Formula; Case; Method; Remark; Ionization energy [eV]
perovskite VGdO₃(100) slab; 11.2 Å film; r2SCAN meta-GGA; not the ground state; 3.28